Computed values

Ge–Si oxidation by HO2⁻(aq) in SiGe modeled as the Ge(SiH3)2(OH)-SiH3 cluster, 3 additional explicit water molecules, 1 M etchant, stepwise oxidation by PBE0-D3(BJ)/SMD//B3LYP-D4 (remark: this method missed its lab check) → complexation free energy at 25 °C (reactant complex minus separated reactants) 3.5 kJ/mol, ΔG_TS1 relative to the sum of the isolated reactants (Si–O bond making, T = 25 °C) 25.3 kJ/mol, Gibbs energy at 25 °C of intermediate 1 (bond not yet cleaved) with respect to the infinitely separated reactants 6.1 kJ/mol, ΔG(isolated reactants → transition state 2) for cleavage of the Ge–Si bond at 25 °C 25.2 kJ/mol, Gibbs energy of the second reaction intermediate referenced to the infinitely separated reactants (after bond scission, with no group in its place, 25 °C) 2.0 kJ/mol, Gibbs energy of the third transition state relative to the separated reactants (Ge-O forms and O-O breaks, 25 °C) 35.5 kJ/mol
aqueous oxidation of the Si-Si bond of Si(SiH3)(OH)2-SiH3 (a cluster model of silicon) by H2O2 with F⁻, 3 extra explicit H2O, preassociated etchant at 1 mol/L, multistep oxidation by LC-ωPBE-D3(BJ)/SMD//B3LYP-D4 (remark: this method missed its lab check) → complexation free energy at 25 °C (reactant complex minus separated reactants) 10.5 kJ/mol, G(adduct intermediate) − G(separated reactants) at 25 °C 57.7 kJ/mol, Gibbs free energy change from the free reactants to the second transition state (Si–O bond forms as the Si–Si and O–O bonds break, with 2 hydrogen transfers) at 25 °C 79.1 kJ/mol, Gibbs free energy of the product complex relative to the separated reactants at 25 °C -528.2 kJ/mol
aqueous cleavage of the Si-O bond of Si(OH)2-O in the ring Si(OH)2O(Si(OH)2O)3 (a cluster model of SiO2) by H3PO4, explicit solvation by 3 further H2O, 1 mol dm⁻³ etchant, by an associative mechanism by ωB97M-V/C-PCM//B3LYP-D4 (remark: this method missed its lab check) → complexation free energy at 25 °C (reactant complex minus separated reactants) -11.5 kJ/mol, ΔG_TS1 relative to the sum of the isolated reactants (Si–O bond making, T = 25 °C) 45.8 kJ/mol, G(adduct intermediate) − G(separated reactants) at 25 °C 41.9 kJ/mol, ΔG‡ of the second TS (Si–O scission with H transfer, 25 °C) measured from the separated reactants 52.8 kJ/mol, Gibbs free energy of the product complex relative to the separated reactants at 25 °C 11.2 kJ/mol
the aqueous cleavage of the Si-N bond of SiCl(OH)2-NHSiH3 (a cluster model of nitride with leftover Cl) by HF, 3 further explicit waters, etchant at 1 mol/L, associative path by ωB97M-V/SMD//B3LYP-D4 (remark: this method missed its lab check) → complexation free energy at 25 °C (reactant complex minus separated reactants) 18.7 kJ/mol, G(TS1) − ΣG(isolated reactants) at 25 °C (Si–F bond formation and 2 H transfers) 42.8 kJ/mol, Gibbs free energy of the first intermediate (adduct) relative to the separated reactants at 25 °C 13.2 kJ/mol, ΔG of the second intermediate vs. separated reactants (adduct, 25 °C) -17.2 kJ/mol, G_rel of the 3rd TS (Si-N bond-breaking step, T = 25 °C, zero at isolated reactants) -3.1 kJ/mol, Gibbs free energy of the product complex relative to the separated reactants at 25 °C -52.3 kJ/mol
cleavage of the Al–N bond by H2SO4 in water for the Al(OH)2(H2O)-NHAl(OH)2(H2O) cluster model of AlN, 3 additional explicit water molecules, 1 M preassociated etchant, incoming ligand binds to the metal first by ωB97M-V/SMD//B3LYP-D4 (remark: this method missed its lab check; includes the metal's uptake of water; the metal may hold too few waters; forms with a further bridge, which can be much lower, were left out) → complexation free energy at 25 °C (reactant complex minus separated reactants) -34.7 kJ/mol, Gibbs free energy difference ΔG at 25 °C of transition state 1 (Al-O formation accompanied by H transfer) with respect to the sum of the isolated reactants -26.6 kJ/mol, G(intermediate) − G(separated reactants) at 25 °C (bond intact, new non-aqua ligand on the metal) -98.2 kJ/mol, ΔG(isolated reactants → transition state 2) for cleavage of the Al–N bond at 25 °C -7.6 kJ/mol, Gibbs free energy of the product complex relative to the separated reactants at 25 °C -92.3 kJ/mol
the aqueous cleavage of the Zr-O bond of Zr(OH)2F-OZr(OH)3 (a cluster model of ZrO2) by F⁻, 3 further explicit waters, etchant at 1 mol/L, a path on which the metal first binds the new group by LC-ωPBE-D3(BJ)/SMD//B3LYP-D4 (remark: this method missed its lab check; includes the metal's uptake of water; the metal may hold too few waters; forms with a further bridge, which can be much lower, were left out) → complexation free energy at 25 °C (reactant complex minus separated reactants) -30.6 kJ/mol, Gibbs free energy difference ΔG at 25 °C of transition state 1 (Zr-F formation accompanied by H transfer) with respect to the sum of the isolated reactants -17.3 kJ/mol, G(intermediate) − G(separated reactants) at 25 °C (bond intact, new non-aqua ligand on the metal) -108.4 kJ/mol, ΔG(isolated reactants → transition state 2) for cleavage of the Zr–O bond at 25 °C -50.8 kJ/mol, Gibbs free energy of the product complex relative to the separated reactants at 25 °C -61.2 kJ/mol
the aqueous cleavage of the Si-N bond of Si(OH)3-N(SiH3)2 (a cluster model of silicon nitride) by HCl, 3 further explicit waters, etchant at 1 mol/L, its parts already together, direct path with no adduct by PBE0-D3(BJ)/SMD//B3LYP-D4 (remark: this method missed its lab check) → complexation free energy at 25 °C (reactant complex minus separated reactants) 11.3 kJ/mol, ΔG‡ relative to separated reactants (Si-Cl forming, Si-N breaking, 25 °C) 64.6 kJ/mol, Gibbs free energy of the product complex relative to the separated reactants at 25 °C 19.9 kJ/mol
aqueous Si-N acid hydrolysis of Si(NH2)2F-NHSiH3 (SiN cluster model) with H3O⁺, explicit solvation by 3 further H2O, 1 mol dm⁻³ etchant, by an associative mechanism by DLPNO-CCSD(T)/CBS//B3LYP-D4 plus ωB97M-V/SMD solvation (remark: this method missed its lab check) → complexation free energy at 25 °C (reactant complex minus separated reactants) -4.0 kJ/mol, ΔG_TS1 relative to the sum of the isolated reactants (Si–O bond making, T = 25 °C) 12.0 kJ/mol, Gibbs free energy of the first intermediate (adduct) relative to the separated reactants at 25 °C -9.5 kJ/mol, ΔG‡(TS2, H transfer) measured from the separated reactants at 25 °C -5.4 kJ/mol, ΔG of the second intermediate vs. separated reactants (adduct, 25 °C) -10.7 kJ/mol, Gibbs free energy of the third intermediate (adduct) relative to the separated reactants at 25 °C -64.4 kJ/mol
silicon–oxygen bond rupture by F⁻ together with NH4⁺ in water for the Si(OSiH3)2(CH3)–OSiH3 cluster representing a low-k organosilicate, 1 M pre-complexed etchant, +3 explicit H2O, associative route by LC-ωPBE-D3(BJ)/SMD//B3LYP-D4 (remark: this method missed its lab check) → complexation free energy at 25 °C (reactant complex minus separated reactants) 34.2 kJ/mol, ΔG_TS1 relative to the sum of the isolated reactants (Si–F bond making, T = 25 °C) 62.7 kJ/mol, G(adduct intermediate) − G(separated reactants) at 25 °C 55.3 kJ/mol, ΔG(isolated reactants → transition state 2) for cleavage of the Si–O bond at 25 °C 81.8 kJ/mol, Gibbs free energy of the product complex relative to the separated reactants at 25 °C 62.4 kJ/mol
the aqueous cleavage of the Ga-O bond of Ga(OH)2(H2O)-OIn(OH)2(H2O) (a cluster model of an oxide of In, Ga, Zn or Sn, such as IGZO or ITO) by F⁻, 3 further explicit waters, etchant at 1 mol/L, a path on which the metal first binds the new group by PBE0-D3(BJ)/SMD//B3LYP-D4 (remark: this method missed its lab check; includes the metal's uptake of water; the metal may hold too few waters; forms with a further bridge, which can be much lower, were left out) → complexation free energy at 25 °C (reactant complex minus separated reactants) -21.4 kJ/mol, ΔG_TS1 relative to the sum of the isolated reactants (Ga–F bond making, T = 25 °C) 10.6 kJ/mol, G(intermediate) − G(separated reactants) at 25 °C (bond intact, new non-aqua ligand on the metal) -14.5 kJ/mol, ΔG(isolated reactants → transition state 2) for cleavage of the Ga–O bond at 25 °C 2.9 kJ/mol, Gibbs free energy of the product complex relative to the separated reactants at 25 °C -11.8 kJ/mol
rupture of the silicon–silicon bond in a Si(SiH3)(OH)2-SiH3 cluster representing silicon by HF together with H3O⁺ in aqueous medium, 1 M pre-complexed etchant, +3 explicit H2O, associative route by PBE0-D3(BJ)/SMD//B3LYP-D4 (remark: this method missed its lab check) → complexation free energy at 25 °C (reactant complex minus separated reactants) 17.9 kJ/mol, Gibbs free energy difference ΔG at 25 °C of transition state 1 (Si-F formation accompanied by H transfer) with respect to the sum of the isolated reactants 81.5 kJ/mol, G(adduct intermediate) − G(separated reactants) at 25 °C 66.1 kJ/mol, relative Gibbs energy of TS2 at 25 °C (Si-Si bond cleavage and 2 H transfers, separated reactants = 0) 95.4 kJ/mol, Gibbs free energy of the product complex relative to the separated reactants at 25 °C -85.0 kJ/mol
the aqueous cleavage of the Si-O bond of Si(OH)-O at a corner of the cube Si8O12, whose other corners bear H (a cluster model of SiO2) by HF with H3O⁺, 3 further explicit waters, etchant at 1 mol/L, its parts already together, associative path by PBE0-D3(BJ)/SMD//B3LYP-D4 (remark: this method missed its lab check) → complexation free energy at 25 °C (reactant complex minus separated reactants) 22.7 kJ/mol, Gibbs free energy difference ΔG at 25 °C of transition state 1 (Si-F formation accompanied by H transfer) with respect to the sum of the isolated reactants 90.4 kJ/mol, Gibbs free energy of the first intermediate (adduct) relative to the separated reactants at 25 °C 36.9 kJ/mol, ΔG of the second intermediate vs. separated reactants (adduct, 25 °C) 55.4 kJ/mol, TS3 free energy vs. free reactants (H transfer with Si-O bond rupture, 25 °C) 67.2 kJ/mol, Gibbs free energy of the product complex relative to the separated reactants at 25 °C 11.4 kJ/mol
aqueous cleavage of the Si-H bond of Si(BH3⁻)(SiH3)(OH)-H (a cluster model of silicon with boron) by HF, explicit solvation by 3 further H2O, 1 mol dm⁻³ etchant, by an associative mechanism by ωB97M-V/C-PCM//B3LYP-D4 (remark: this method missed its lab check) → complexation free energy at 25 °C (reactant complex minus separated reactants) 16.0 kJ/mol, Gibbs free energy difference ΔG at 25 °C of transition state 1 (Si-F formation accompanied by H transfer) with respect to the sum of the isolated reactants 92.8 kJ/mol, G(adduct intermediate) − G(separated reactants) at 25 °C 89.9 kJ/mol, G_rel of TS2 (Si-H scission, 3 H transfers, T = 25 °C, isolated reactants as zero) 122.7 kJ/mol, Gibbs free energy of the product complex relative to the separated reactants at 25 °C -85.3 kJ/mol
H2F3⁻-mediated Si–N bond breaking in the SiF3-N(SiH3)2 cluster model of silicon nitride in water, explicit solvation by 3 further H2O, 1 mol dm⁻³ etchant, by an associative mechanism by PBE0-D3(BJ)/SMD//B3LYP-D4 (remark: this method missed its lab check) → complexation free energy at 25 °C (reactant complex minus separated reactants) 37.5 kJ/mol, ΔG_TS1 relative to the sum of the isolated reactants (Si–F bond making, T = 25 °C) 39.7 kJ/mol, Gibbs free energy of the first intermediate (adduct) relative to the separated reactants at 25 °C -11.4 kJ/mol, free energy of the second transition state (Si–F bond formation and hydrogen transfer) with respect to the isolated reactants at 25 °C 21.5 kJ/mol, ΔG of the second intermediate vs. separated reactants (adduct, 25 °C) 3.9 kJ/mol, G(TS3, 3 H transfers) − ΣG(isolated reactants) at 25 °C 14.5 kJ/mol
wet-etch reaction in which aqueous F⁻ breaks the Si-Si bond of silicon modeled as a SiH2(SiH3)-SiH3 cluster, no further explicit waters, etchant at 1 mol/L by PBE0-D3(BJ)/SMD//B3LYP-D4 (remark: this method missed its lab check; with so few waters the separated reactants lie too high, so the etchant seems too reactive) → complexation free energy at 25 °C (reactant complex minus separated reactants) 16.5 kJ/mol, Gibbs free energy of the product complex relative to the separated reactants at 25 °C 24.7 kJ/mol
aqueous cleavage of the Si-O bond of SiF2-O in the ring SiF2O(SiH2O)4 (a cluster model of SiO2) by HF2⁻, explicit solvation by 3 further H2O, 1 mol dm⁻³ etchant, by an associative mechanism by r²SCAN-D4/SMD//B3LYP-D4 (remark: this method missed its lab check) → complexation free energy at 25 °C (reactant complex minus separated reactants) 16.7 kJ/mol, ΔG_TS1 relative to the sum of the isolated reactants (Si–F bond making, T = 25 °C) 23.3 kJ/mol, Gibbs free energy of the first intermediate (adduct) relative to the separated reactants at 25 °C -6.5 kJ/mol, free energy of the second transition state (Si–F bond formation and hydrogen transfer) with respect to the isolated reactants at 25 °C 13.6 kJ/mol, ΔG of the second intermediate vs. separated reactants (adduct, 25 °C) -14.9 kJ/mol, Gibbs free energy of the third intermediate (adduct) relative to the separated reactants at 25 °C -19.6 kJ/mol
wet-etch reaction in which aqueous F⁻ breaks the Si-Si bond of silicon modeled as a Si(SiH3)2(OH)-SiH3 cluster, explicit solvation by 4 further H2O, 1 mol dm⁻³ etchant, by an associative mechanism by ωB97M-V/C-PCM//B3LYP-D4 (remark: this method missed its lab check) → complexation free energy at 25 °C (reactant complex minus separated reactants) 17.5 kJ/mol, ΔG_TS1 relative to the sum of the isolated reactants (Si–F bond making, T = 25 °C) 42.8 kJ/mol, G(adduct intermediate) − G(separated reactants) at 25 °C 30.7 kJ/mol, Gibbs free energy of TS2 (Si–Si cleavage and H transfer) relative to the separated reactants at 25 °C 59.0 kJ/mol, Gibbs free energy of the product complex relative to the separated reactants at 25 °C -61.7 kJ/mol
cleavage of the Si-N bond in Si(OH)3-N(SiH3)2 (a Si3N4 model cluster) by aqueous F⁻, explicit solvation by 3 further H2O, 1 mol dm⁻³ etchant, by an associative mechanism by LC-ωPBE-D3(BJ)/SMD//B3LYP-D4 (remark: this method missed its lab check) → complexation free energy at 25 °C (reactant complex minus separated reactants) 16.4 kJ/mol, ΔG_TS1 relative to the sum of the isolated reactants (Si–F bond making, T = 25 °C) 48.5 kJ/mol, Gibbs free energy of the first intermediate (adduct) relative to the separated reactants at 25 °C 34.3 kJ/mol, ΔG‡(TS2, H transfer) measured from the separated reactants at 25 °C 83.6 kJ/mol, ΔG of the second intermediate vs. separated reactants (adduct, 25 °C) 82.8 kJ/mol, Gibbs free energy of the product complex relative to the separated reactants at 25 °C 14.4 kJ/mol
OH⁻-mediated Si–N bond breaking in the Si(OH)3-NH2 cluster model of silicon nitride in water, explicit solvation by 4 further H2O, 1 mol dm⁻³ etchant, by an associative mechanism by r²SCAN-D4/SMD//B3LYP-D4 (remark: this method missed its lab check) → complexation free energy at 25 °C (reactant complex minus separated reactants) -13.9 kJ/mol, Gibbs free energy difference ΔG at 25 °C of transition state 1 (Si-O formation accompanied by H transfer) with respect to the sum of the isolated reactants 39.5 kJ/mol, Gibbs free energy of the first intermediate (adduct) relative to the separated reactants at 25 °C 8.9 kJ/mol, ΔG‡(TS2, H transfer) measured from the separated reactants at 25 °C 20.4 kJ/mol, ΔG of the second intermediate vs. separated reactants (adduct, 25 °C) -6.3 kJ/mol, Gibbs free energy of the third intermediate (adduct) relative to the separated reactants at 25 °C -15.2 kJ/mol
Si-N bond breaking by H2O (aqueous, Si3N4 cluster model Si(OH)3-NHSiF3), associative pathway in pure water, 3 extra explicit H2O by r²SCAN-D4/SMD//B3LYP-D4 (remark: this method missed its lab check) → complexation free energy at 25 °C (reactant complex minus separated reactants) 3.7 kJ/mol, G(adduct intermediate) − G(separated reactants) at 25 °C 68.5 kJ/mol, ΔG‡ of the second TS (Si–N scission with H transfer, 25 °C) measured from the separated reactants 70.1 kJ/mol, Gibbs free energy of the product complex relative to the separated reactants at 25 °C -21.8 kJ/mol
H3PO4-assisted hydrolysis of the Si–N bond of Si(OH)2-NH in the Si(OH)2NH(SiH2NH)3 ring (a silicon nitride cluster model) in aqueous solution, explicit solvation by 3 further H2O, 1 mol dm⁻³ etchant, by an associative mechanism by r²SCAN-D4/SMD//B3LYP-D4 (remark: this method missed its lab check) → complexation free energy at 25 °C (reactant complex minus separated reactants) 19.7 kJ/mol, ΔG_TS1 relative to the sum of the isolated reactants (Si–O bond making, T = 25 °C) 46.5 kJ/mol, Gibbs free energy of the first intermediate (adduct) relative to the separated reactants at 25 °C 32.4 kJ/mol, ΔG‡(TS2, H transfer) measured from the separated reactants at 25 °C 45.0 kJ/mol, ΔG of the second intermediate vs. separated reactants (adduct, 25 °C) 31.7 kJ/mol, G_rel of the 3rd TS (Si-N bond-breaking step, T = 25 °C, zero at isolated reactants) 39.6 kJ/mol
the aqueous cleavage of the Si-Si bond of Si(OH)3-SiH2OH (a cluster model of silicon) by F⁻, 3 further explicit waters, etchant at 1 mol/L, associative path by r²SCAN-D4/SMD//B3LYP-D4 (remark: this method missed its lab check) → complexation free energy at 25 °C (reactant complex minus separated reactants) -3.9 kJ/mol, ΔG_TS1 relative to the sum of the isolated reactants (Si–F bond making, T = 25 °C) 28.3 kJ/mol, Gibbs free energy of the first intermediate (adduct) relative to the separated reactants at 25 °C 17.1 kJ/mol, Gibbs free energy of TS2 (Si–Si bond cleavage) relative to the separated reactants at 25 °C 56.2 kJ/mol, ΔG(IM2) relative to isolated reactants (bond cleaved, new group on central atom, T = 25 °C) 25.3 kJ/mol, TS3 free energy referenced to the free reactants (H transfer, 25 °C) 20.1 kJ/mol
aqueous cleavage of the Si-O bond of Si(CH2NH2)(OH)2-OSiH3 (a cluster model of a low-k film or a silane's monolayer) by water, associative pathway in pure water, 3 extra explicit H2O by ωB97M-V/C-PCM//B3LYP-D4 (remark: this method missed its lab check) → complexation free energy at 25 °C (reactant complex minus separated reactants) -37.8 kJ/mol, Gibbs free energy difference ΔG at 25 °C of transition state 1 (Si-O formation accompanied by H transfer) with respect to the sum of the isolated reactants 11.5 kJ/mol, G(adduct intermediate) − G(separated reactants) at 25 °C -21.8 kJ/mol, ΔG(isolated reactants → transition state 2) for cleavage of the Si–O bond at 25 °C 7.1 kJ/mol, Gibbs free energy of the product complex relative to the separated reactants at 25 °C -34.0 kJ/mol
splitting of Si(OH)3-OH at its Si-O bond by HF2⁻ dissolved in water, explicit solvation by 3 further H2O, 1 mol dm⁻³ etchant, by an associative mechanism by DLPNO-CCSD(T)/CBS//B3LYP-D4 plus ωB97M-V/SMD solvation (remark: this method missed its lab check) → complexation free energy at 25 °C (reactant complex minus separated reactants) 8.2 kJ/mol, Gibbs free energy difference ΔG at 25 °C of transition state 1 (Si-F formation accompanied by H transfer) with respect to the sum of the isolated reactants 57.1 kJ/mol, Gibbs free energy of the first intermediate (adduct) relative to the separated reactants at 25 °C 26.1 kJ/mol, ΔG(TS2, 2 H transfers) vs. separated reactants at 25 °C 43.3 kJ/mol, ΔG of the second intermediate vs. separated reactants (adduct, 25 °C) 27.9 kJ/mol, G_rel of the 3rd TS (Si-O bond-breaking step, T = 25 °C, zero at isolated reactants) 29.0 kJ/mol
the aqueous cleavage of the Si-O bond of Si(CH2Cl)(OH)2-OSiH3 (a cluster model of a low-k film or a silane's monolayer) by HF with H3O⁺, 3 further explicit waters, etchant at 1 mol/L, its parts already together, associative path by PBE0-D3(BJ)/SMD//B3LYP-D4 (remark: this method missed its lab check) → complexation free energy at 25 °C (reactant complex minus separated reactants) 15.8 kJ/mol, G(TS1) − ΣG(isolated reactants) at 25 °C (Si–F bond formation and 3 H transfers) 71.7 kJ/mol, Gibbs free energy of the first intermediate (adduct) relative to the separated reactants at 25 °C 30.5 kJ/mol, ΔG of the second intermediate vs. separated reactants (adduct, 25 °C) 49.6 kJ/mol, TS3 free energy referenced to the free reactants (H transfer, 25 °C) 49.9 kJ/mol, Gibbs free energy of the third intermediate (adduct) relative to the separated reactants at 25 °C 46.6 kJ/mol
the aqueous cleavage of the Ge-Ge bond of GeH2(GeH3)-GeH3 (a cluster model of germanium) by HCl, 3 further explicit waters, etchant at 1 mol/L, its parts already together, direct path with no adduct by LC-ωPBE-D3(BJ)/SMD//B3LYP-D4 (remark: this method missed its lab check) → complexation free energy at 25 °C (reactant complex minus separated reactants) 23.8 kJ/mol, activation free energy with respect to the isolated reactants at 25 °C (Ge–Ge scission with Ge–Cl formation and 2 H transfers) 150.2 kJ/mol, Gibbs free energy of the product complex relative to the separated reactants at 25 °C 16.1 kJ/mol
aqueous cleavage of the Ge-S bond of Ge(OH)3-SGeH3 (a cluster model of sulfur-passivated germanium) by HCl, 1 M pre-complexed etchant, +3 explicit H2O, associative route by LC-ωPBE-D3(BJ)/SMD//B3LYP-D4 (remark: this method missed its lab check) → complexation free energy at 25 °C (reactant complex minus separated reactants) 13.8 kJ/mol, Gibbs free energy difference ΔG at 25 °C of transition state 1 (Ge-Cl formation accompanied by H transfer) with respect to the sum of the isolated reactants 74.6 kJ/mol, G(adduct intermediate) − G(separated reactants) at 25 °C 72.0 kJ/mol, Gibbs free energy of the product complex relative to the separated reactants at 25 °C 28.2 kJ/mol
aqueous cleavage of the Si-O bond of Si(OSi(OH)3)F2-OSi(OH)3 (a cluster model of SiO2) by F⁻, explicit solvation by 3 further H2O, 1 mol dm⁻³ etchant, by an associative mechanism by ωB97M-V/C-PCM//B3LYP-D4 (remark: this method missed its lab check) → complexation free energy at 25 °C (reactant complex minus separated reactants) -16.9 kJ/mol, ΔG_TS1 relative to the sum of the isolated reactants (Si–F bond making, T = 25 °C) -1.8 kJ/mol, Gibbs free energy of the first intermediate (adduct) relative to the separated reactants at 25 °C -21.7 kJ/mol, G_rel(TS2) at 25 °C (Si–O bond making, isolated reactants = 0) 1.3 kJ/mol, ΔG of the second intermediate vs. separated reactants (adduct, 25 °C) -5.0 kJ/mol, G(TS3, 2 H transfers) − ΣG(isolated reactants) at 25 °C 34.8 kJ/mol
hydrolytic Si–O bond cleavage in the tin silicate cluster Si(OH)3-OSn(OH)3 with aqueous H3O⁺ as the acid, explicit solvation by 3 further H2O, 1 mol dm⁻³ etchant, by an associative mechanism by ωB97M-V/SMD//B3LYP-D4 (remark: this method missed its lab check; includes the metal's uptake of water; the metal may hold too few waters; forms with a further bridge, which can be much lower, were left out) → complexation free energy at 25 °C (reactant complex minus separated reactants) -43.4 kJ/mol, ΔG_TS1 relative to the sum of the isolated reactants (Si–O bond making, T = 25 °C) 12.8 kJ/mol, Gibbs free energy of the first intermediate (adduct) relative to the separated reactants at 25 °C 11.3 kJ/mol, ΔG‡(TS2, H transfer) measured from the separated reactants at 25 °C 20.4 kJ/mol, ΔG of the second intermediate vs. separated reactants (adduct, 25 °C) 2.5 kJ/mol, G_rel of the 3rd TS (Si-O bond-breaking step, T = 25 °C, zero at isolated reactants) 8.9 kJ/mol
cleavage of the Si–O bond by HF in water for the Si(OH)3-OSiH3 cluster model of SiO2, 1 further explicit water, etchant at 1 mol/L, associative path by r²SCAN-D4/SMD//B3LYP-D4 (remark: this method missed its lab check) → complexation free energy at 25 °C (reactant complex minus separated reactants) 13.5 kJ/mol, G(TS1) − ΣG(isolated reactants) at 25 °C (Si–F bond formation and 2 H transfers) 65.0 kJ/mol, Gibbs free energy of the first intermediate (adduct) relative to the separated reactants at 25 °C 19.5 kJ/mol, ΔG(TS2, 2 H transfers) vs. separated reactants at 25 °C 55.7 kJ/mol, ΔG of the second intermediate vs. separated reactants (adduct, 25 °C) 36.4 kJ/mol, Gibbs free energy of the product complex relative to the separated reactants at 25 °C 3.3 kJ/mol
aqueous cleavage of the Hf-O bond of Hf(OH)3-OAl(OH)2(H2O) (a cluster model of doped or mixed HfO2) by HCl, 3 additional explicit water molecules, 1 M preassociated etchant, incoming ligand binds to the metal first by LC-ωPBE-D3(BJ)/SMD//B3LYP-D4 (remark: this method missed its lab check; includes the metal's uptake of water; the metal may hold too few waters; forms with a further bridge, which can be much lower, were left out) → complexation free energy at 25 °C (reactant complex minus separated reactants) -99.7 kJ/mol, ΔG_TS1 relative to the sum of the isolated reactants (Hf–Cl bond making, T = 25 °C) -65.6 kJ/mol, G(intermediate) − G(separated reactants) at 25 °C (bond intact, new non-aqua ligand on the metal) -108.0 kJ/mol, ΔG(isolated reactants → transition state 2) for cleavage of the Hf–O bond at 25 °C -47.3 kJ/mol, Gibbs free energy of the product complex relative to the separated reactants at 25 °C -97.8 kJ/mol
GeH(SiH3)2-H + HF (Ge-H cleavage in water, SiGe cluster model), direct mechanism with no adduct intermediate, 3 additional explicit waters, etchant concentration 1 mol/L by DLPNO-CCSD(T)/CBS//B3LYP-D4 plus ωB97M-V/SMD solvation (remark: this method missed its lab check) → complexation free energy at 25 °C (reactant complex minus separated reactants) 32.3 kJ/mol, Gibbs free energy of activation for Ge–F bond formation, Ge–H bond cleavage and 4 H transfers at 25 °C relative to the separated reactants 167.7 kJ/mol, Gibbs free energy of the product complex relative to the separated reactants at 25 °C 27.0 kJ/mol